Calculated properties

amorphous gallium zinc oxide with an atomic Ga:Zn ratio of 1:2, Ga atom (with a share of the trapped electrons; neighbours O at 1.83, 1.89 and 1.90 Å; nearest metal Zn at 2.58 Å; 1.59 Å from the defect) at an O vacancy (charge 0; the missing O was bonded to 1 Ga and 2 Zn; nearest metals Zn at 1.3 Å, Ga at 1.6 Å, Zn at 1.7 Å, Zn at 3.4 Å and Ga at 3.5 Å)
functional: HSE06 on r2SCAN geometries
remark: such values missed their lab check; a learned potential made the glass
⁷¹Ga C_Q: 11.3 MHz
EFG asymmetry parameter η: 0.61

single O vacancy in the near-interface region of an amorphous SiO2/(-201)-oriented β-Ga2O3 structure, 3.0 Å into the β-Ga2O3 from interface 2, at a site bonded to 4 Ga
functional: HISS
remark: one site in one model; includes a wider rearrangement of the stack; not converged with the cell's size; the same calculation in HSE06 missed its lab check
effective correlation energy U_eff at charge state +1: -1.41 eV

zircon-type hafnium(IV) silicate, Si vacancy defect (Vac_Si), charge +2, spin 2, about Cs symmetry, nucleus: O with 1 Si at 1.86 Å and 2 Hf at 2.28 to 2.30 Å, 4.56 Å from the atom with the most spin, mean of 2 alike
functional: r2SCAN on HSE06 geometries
remark: a lower, rearranged state exists; the state is in doubt
e²qQ/h for ¹⁷O: -11.6 MHz
spin-up minus spin-down electron count in the atom's Voronoi cell: 0.777 electrons

HfO2 (Pca21), C on O's site next to N on O's site, charge 0, at a 4-fold site of O, C1 symmetry, atom: the defect's C, with 1 N, 4 Hf and 2 O as neighbours
functional: r²SCAN
on-site force constant along the stiffest axis (all other atoms fixed): 27.2 eV/Å²
middle eigenvalue of the on-site force-constant matrix with all other atoms held fixed: 21.8 eV/Å²
lowest eigenvalue of the single-atom Hessian (all other atoms frozen): 9.66 eV/Å²

CH3OH* → CH3O* + H* on acac-precovered Ru(0001) (2.5 acac/nm²), 1.59 nm² cell, acac: acetylacetonate
functional: harmonic transition-state theory on RPBE//rev-vdW-DF2
remark: any barrier to entering the layer is left out
log10 γ (reaction probability per gas-phase collision with the surface, no blocking by the layer, 300 °C): -16.9

amorphous indium gallium oxide with an atomic In:Ga ratio of 1:1, O atom (bonded to 1 In and 2 Ga; 3.46 Å from the defect) at an O vacancy (charge 0; the missing O was bonded to 3 Ga; nearest metals Ga at 1.5 Å, Ga at 1.6 Å, Ga at 2.4 Å, In at 3.4 Å and Ga at 3.4 Å)
functional: r²SCAN
remark: such values missed their lab check; a learned potential made the glass
¹⁷O quadrupolar coupling constant C_Q: 5.55 MHz
EFG asymmetry parameter η: 0.66

O at an interstitial site near the interface between (0001)-oriented 4H-SiC and its Al2O3 overlayer, 4.6 Å into the amorphous Al2O3 from interface 2, the C face, (000-1), of 4H-SiC against Al2O3, bonded to 3 Al at charge -2
functional: HSE
remark: one site in one model; shallow levels aren't counted
stable charge state q for all Fermi levels in the 4H-SiC gap: -2 e

reaction Ti(NH3)CpCl* → TiCpCl* + NH3* on N/Ti-terminated TiN(100)
functional: RPBE//rev-vdW-DF2
remark: this method puts whole depositions too far uphill
Δ_rE for separately adsorbed species: -0.32 eV

Ge–Ge bond rupture on OH⁻ attack in aqueous medium (germanium represented by the cluster Ge(GeH3)(OH)2–GeH3), 6 further explicit waters, etchant at 1 mol/L, associative path
functional: ωB97M-V/SMD//B3LYP-D4
remark: this method missed its lab check
G_rel of the product complex (25 °C, reference: infinitely separated reactants): -15.9 kJ mol⁻¹

Al-site-doped AlP (F-43m) with 3.8×10²⁰ Be atoms per cm³ (1.56% of that sublattice), periodic array of neutral dopants, at the undoped r2SCAN lattice, no spin-orbit coupling
functional: r²SCAN
remark: not checked against measurements
Fermi level depth below the valence band maximum (undoped host, rigid-band approximation, same hole concentration): 0.080 eV
g(E_F) of the undoped host in the rigid-band model at equal hole concentration: 6.9e+21 per eV per cm³

β-Si3N4 (0001) surface without adsorbates, Zr atom (bonded to 4 N, and to 3 N of the surface) of intact adsorbed Zr(NMe2)4, coverage 0.67 per nm²
functional: r2SCAN on r2SCAN+rVV10 geometries
remark: the surface is metastable, as it has a lower form; partly dissociated, with a bond stretched by over 18%
ground-state q_Bader(Zr): 2.44 e
Bader atomic charge q(Zr) in the core-hole final state, hole charge counted: 2.29 e
Bader electrons gained by the adsorbate upon core-hole creation (overestimates the charge transfer): 0.55

silicon vacancy near the interface between SiO2 and Si(001) in model 3, 4.9 Å into the Si from interface 1, at a site bonded to 4 Si
functional: HSE
remark: one site in one model; a nearby site is lower; a lower state of another sort isn't counted; a broken-symmetry spin state; this method missed its lab check
ε(+1/0) − E_VBM, Si: 0.12 eV
distance of the (+1/0) trap level below E_C of Si: 1.00 eV
(+1/0) charge transition level above the VBM of amorphous SiO2: 3.54 eV
thermodynamic transition level (+1/0), energy below the conduction band minimum of amorphous SiO2: 3.93 eV
ε(0/-1) − E_VBM, Si: 0.66 eV
distance of the (0/-1) trap level below E_C of Si: 0.47 eV

4-atom Fe cluster on CH3-covered Si(111) with full coverage of one CH3 on each top-layer Si atom, lowest form found, unreacted with the surface
functional: rev-vdW-DF2
remark: the same calculation in r2SCAN+rVV10 missed its lab check; may include a change of the surface itself; an atom lies within the surface; the lowest form lies wholly beneath the top layer; a cluster reacted with the surface in this method; the flat form isn't level
E_b = [n E_adatom/slab − E_cluster/slab − (n − 1) E_slab]/n: 0.50 eV
reaction energy for cluster(N) → cluster(N−1) + isolated adatom, all adsorbed: 1.22 eV
formation energy per atom relative to the bulk metal: 1.20 eV
average energy per atom needed to remove all atoms of the cluster from the surface to vacuum as free atoms: 3.84 eV
reaction energy for dissociation into adsorbed fragments of 2 and 2 atoms: 1.54 eV

the gas-phase dissociative ionization e⁻ + W(CO)5(SMe2) → W(CO)5 + Me2S⁺ + 2 e⁻
functional: r2SCAN-D4//ωB97X-D3(BJ)
remark: not checked against measurements
reaction threshold energy from thermochemistry at 0 K: 10.01 eV

gallium mononitride, Ca dopant on a Ga site adjacent to an interstitial F atom (Ca_Ga–F_i), in its lowest form at each charge
functional: r²SCAN
remark: not checked against measurements
lowest principal value of the force dipole tensor at defect charge q = -2, Fermi level at the top of the valence band (positive when it dilates the crystal): 21.4 eV
elastic dipole P_mid (intermediate eigenvalue, positive for outward expansion of the crystal), charge -2, E_F = VBM: 23.2 eV
maximum eigenvalue of the elastic dipole tensor P_ij for q = -2 and E_F = E_VBM (positive = expansive): 25.2 eV

IrAl (Pm-3m), free-standing 5.08 nm thick (110) film, 24 atomic layers, 300 K, current along [001]
functional: PBEsol + non-self-consistent spin-orbit coupling on rescaled r2SCAN geometries
remark: not checked against measurements
width-normalized ballistic conductance at ΔE_F = -0.2 eV: 24.2 G₀/nm
width-normalized ballistic conductance at ΔE_F = -0.1 eV: 23.4 G₀/nm
width-normalized ballistic conductance at ΔE_F = +0.1 eV: 24.7 G₀/nm
width-normalized ballistic conductance at ΔE_F = +0.2 eV: 30.3 G₀/nm

aqueous-phase [Ti(C3H2O4)2(OH)(H2O)]−, octahedral, singlet, ligand bound by 4 carboxyl O; ligand, in any protonation state: malonate
functional: ωB97M-V/SMD//B3LYP-D4 with 12 explicit outer waters
summed IAO partial charge of the outer waters: -0.10 e

gaseous W(PH2)Br4
functional: ωB97M-V//ωB97X-D3(BJ)
ground-state spin multiplicity: 2

wurtzite beryllium monoxide, interstitial Cr atom (Cr_i), with the pure elements as reservoirs
functional: HSE
remark: a lower state may be missing; the guest may have taken a host atom's site; a hybrid suits this metal reservoir poorly; not checked against measurements
defect formation energy at the valence band maximum (q = -1): 18.48 eV
defect formation energy at the valence band maximum (q = -2): 26.56 eV

CH3CHCH* on Al-terminated NiAl(100)
functional: r2SCAN+rVV10//rev-vdW-DF2
remark: the same calculation in rev-vdW-DF2 missed its lab check
ΔE_f [CH4(g)/H2(g) reference]: 2.04 eV

otherwise H-passivated Ge(001)-2×1 surface, reaction GeH3SiH3(g) → GeH2SiH3* + H* (dissociative adsorption) at the two atoms of one dimer (bare Ge and bare Ge), 2.56 nm² cell
functional: rev-vdW-DF2//r2SCAN+rVV10
remark: r2SCAN+rVV10 missed its lab check on barriers
E_a (relative to the adsorbed state): 0.60 eV
saddle-point energy relative to the separated reactants: 0.11 eV
backward reaction barrier: 1.72 eV
overall kinetic barrier (largest cumulative energy climb between any state and a later one): 0.60 eV

β-gallium sesquioxide, Be dopant on a Ga site adjacent to an O vacancy defect (Be_Ga–Vac_O), on the Ga site with 6 O neighbours at a mean 2.00 Å and the O site with 3 Ga neighbours at a mean 1.87 Å, net spin 1 μB at charge 0 and 0 μB at charge -1, in a metastable form at charge 0
functional: HISS
remark: one charge is never the lowest (negative U); such values missed their lab check
PL FWHM (0 K, electron capture, initial charge 0): 0.58 eV

4H-carborundum (P6_3mc, No. 186), Al dopant on a Si site adjacent to an interstitial H atom (Al_Si–H_i), 4H polytype, charge 0, on the Si site with 4 C at 1.88 to 1.89 Å, atom: C with 3 Si at 1.85 to 1.87 Å and 1 Al at 1.90 Å, 1.9 Å from the defect
functional: r2SCAN ΔSCF
remark: such values missed their lab check
C 1s binding energy shift with respect to the corresponding site in the pristine bulk: -0.51 eV
ΔE_B(C 1s) relative to the perfect-crystal C site average: -0.54 eV
initial-state term of ΔE_B(C 1s) (defective minus perfect crystal, same site): -0.55 eV
final-state term of the C 1s CLS (referenced to the equivalent site in the defect-free bulk): 0.04 eV

supported In2 cluster on low-cristobalite SiO2(101) covered with OSiMe3 at 2.4 groups/nm² and OH at 2.4 groups/nm², unreacted with the surface
functional: GGA-PBEsol
remark: the same calculation in r2SCAN+rVV10 missed its lab check; may include a change of the surface itself; an atom lies within the surface; the flat form isn't level
energy of the heaped or upright form relative to the flat-lying form: -0.01 eV